Calculated properties

According to r²SCAN ΔSCF, an O atom (neighbours Ga at 1.82 Å (which has 4 O), Zn at 2.04 Å (5 O), In at 2.20 Å (5 O), Zn at 2.23 Å (3 O); 2.74 Å from the defect) at interstitial H (charge -1; as H on metal; nearest metals Zn at 1.6 Å, Zn at 2.0 Å, Zn at 2.6 Å, Ga at 3.1 Å and Ga at 3.2 Å) in low-density amorphous InGaZnO<sub>4</sub> (5.53 g/cm³) (remark: not checked against measurements; a learned potential made the glass; usually not the lowest form at this charge; without the cell's charged background, about 0.2 eV higher per unit of positive charge) has an O 1s core-level shift (CLS) from the mean O binding energy in the pristine film of -0.52 eV.
At the hybrid DFT (HSE06) level, an Al–N defect pair (AlSi–NO) in α-quartz SiO<sub>2</sub> (charge +1, spin 1/2, about C1 symmetry, nucleus: Si with 4 O at 1.59 to 1.65 Å, 4.19 Å from the atom with the most spin) (remark: the isotropic part lacks core polarization) shows an isotropic hyperfine interaction with the ²⁹Si nucleus of -4.65 MHz and an anisotropic HF interaction constant b for ²⁹Si (defined by A∥ = a + 2b) of -0.60 MHz.